Computed values

distorted infinite-layer FeCaO2, gap: own, wavelength: 589, thickness: 500; r2SCAN+U with independent particles and r2SCAN+U's gap; variation of the optical absorption onset with polarisation 0.87 eV; optical absorption coefficient α at 589 nm 0.00 per μm; theoretical maximum solar cell efficiency for a film 500 nm thick 13.2 %; ε_∞ (IPA) 4.58
InZn2AgSe4 (space group Pmn2_1, orthorhombic), gap: HSE06, wavelength: 1550, thickness: 500; r2SCAN+rVV10 with independent particles and HSE06's gap; variation of the optical absorption onset with polarisation 0.13 eV; optical absorption coefficient α at 1550 nm 0.00 per μm; theoretical maximum solar cell efficiency for a film 500 nm thick 27.6 %; ε_∞ (IPA) 6.63
AlIn2N3 (space group Cmc2_1, orthorhombic); r2SCAN+rVV10 with independent particles and HSE06's gap; variation of the optical absorption onset with polarisation 0.05 eV; ε_∞ (IPA) 5.53; optical absorption coefficient α at 589 nm 0.46 per μm
calcite-type VBO3; r2SCAN+U with independent particles and r2SCAN+U's gap; variation of the optical absorption onset with polarisation 0.17 eV; ε_∞ (IPA) 4.66; optical absorption coefficient α at 589 nm 14.11 per μm; theoretical maximum solar cell efficiency for a film 50 nm thick 6.7 %